CuZnP2O7 (C2/c); BEEF-vdW (remark: doubtful: it includes the strain energy of another functional's geometry); ΔE_f: -1.79 eV per atom
(0001)-oriented Au surface (R3̄m), slab thickness = 21.4 Å; DFT (PBEsol); density of states N(E) averaged over approximately E_F ± 0.2 eV: 0.307 states/eV per atom
tetragonal InAgS₂, Ag-site Ta, 1/10 substitution; DSH; maximum site-projected spin moment: 1.240 μ_B
CuCa₂SrBa (P2/m), Ba-site La, 1/6 substitution; DFT (r2SCAN); density of states N(E) averaged over approximately E_F ± 0.4 eV: 0.989 states/eV per atom
(001)-oriented PdAsS surface (P2₁3), slab thickness = 5.9 Å; v2-sregTM; vacuum work function: 5.13 eV
(112̄0)-oriented CrRbSe₂ surface (R3̄m), slab thickness = 3.8 Å; DFT (PBEsol); vacuum work function: 3.34 eV
Ni4Zn (I4/m), (110) surface, 11.8 Å film; PBEsol+DMFT; largest screened d-shell local moment in the paramagnetic phase: 0.555 μ_B; maximum short-time (τ = 0) d-shell moment: 1.005 μ_B; ratio of the quasiparticle effective mass to the band mass: 2.344
Na2InGaSe4 (I-4), (100) surface, 16.8 Å film; optB88-vdW (remark: doubtful: it includes the strain energy of another functional's geometry); surface energy σ: 0.52 J/m^2
FeHfB₄ (Cmmm), neutral vacant B site (site 3 of 3), 24-atom cell, μ_i = μ_i(pure element); hybrid DFT (HSE06) (remark: doubtful: it includes the strain energy of another functional's geometry); formation energy E_f: 2.33 eV
(100)-oriented In₂Au₃Pd surface (C2/m), slab thickness = 12.0 Å; DFT (PBEsol); density of states N(E) averaged over approximately E_F ± 0.2 eV: 0.328 states/eV per atom
(112̄0)-oriented AlAgY surface (P6̄m2), slab thickness = 9.1 Å; DFT (r2SCAN); calculated bandgap energy: 0.00 eV
YKSiSe₃S (P2₁); hybrid DFT (HSE06); volume per atom: 27.6 Å³ per atom
(100)-oriented MoKPO₅Cl surface (P4/nmm), slab thickness = 12.9 Å; r²SCAN+rVV10; maximum site-projected spin moment: 0.499 μ_B
inverse Heusler CoMn₂Ge (F4̄3m), Ge-site Fe, 1/8 substitution; PBEsol+DMFT; largest screened d-shell local moment in the paramagnetic phase: 3.176 μ_B; maximum short-time (τ = 0) d-shell moment: 3.402 μ_B
Ge₈S₃Se₄Te (Pm), neutral vacant Ge site (site 4 of 8), 32-atom cell, μ_i = μ_i(pure element); r²SCAN+rVV10; formation energy E_f: 0.94 eV
β-TaLi₃O₄ (C2/c), Li-site Pd (site 1 of 3), 1/12 substitution; DFT (r2SCAN); net spin magnetization integrated over the cell: 1 μ_B; maximum site-projected spin moment: 0.729 μ_B
In₆Pd₂Rh (P3̄m1); DFT (PBEsol); density of states N(E) averaged over approximately E_F ± 0.2 eV: 0.431 states/eV per atom
(111)-oriented In₂Pd surface (Fm3̄m), slab thickness = 14.7 Å; HISS (remark: doubtful); vacuum work function: 4.16 eV
(101)-oriented Zn₃AgRh₂ surface (P4/mmm), slab thickness = 11.5 Å; DFT (r2SCAN); mean nearest-neighbour (NN) spacing: 2.544 angstrom; extent of the slab's atomic coordinates along the surface normal: 10.24 angstrom; closest atom–atom distance: 2.467 angstrom
(0001)-oriented Cu₃Mg₃Ca surface (P6₃/m), slab thickness = 10.6 Å; r²SCAN+D3(BJ)-ATM; vacuum work function: 3.44 eV
chalcopyrite ZnSiAs₂, Zn-site Nb, 6.25% Nb substitution; N12; net spin magnetization integrated over the cell: 0.999 μ_B; maximum site-projected spin moment: 0.544 μ_B
BaNbRhAs2 (I-4m2), (100) surface, 8.2 Å film; MACE-MPA-0 (machine-learned potential); surface energy σ: 0.98 J/m^2
ScMnSi (Pnma); MACE-MPA-0 (machine-learned potential); volume per atom: 15.7 Å³ per atom
Y₃Mg₄Sr (P4/mmm), Mg-site Li, 1/16 substitution; r²SCAN+SOC; density of states N(E) averaged over approximately E_F ± 0.4 eV: 0.939 states/eV per atom